First-principles data

r2SCAN on HSE06 geometries gives Ge on Si's site next to a vacancy of Si in diamond cubic Si in Fd-3m (charge -1, spin 3/2, about C3v symmetry, nucleus: Si with 4 Si at 2.36 to 2.37 Å, 3.94 Å from the atom with the most spin, mean of 3 alike) (remark: the ground state is unsure; the isotropic part lacks core polarization) a ²⁹Si a_iso of -9.75 MHz and an axial spin-dipolar term b of the ²⁹Si A-tensor (A∥ = a_iso + 2b) of -1.45 MHz.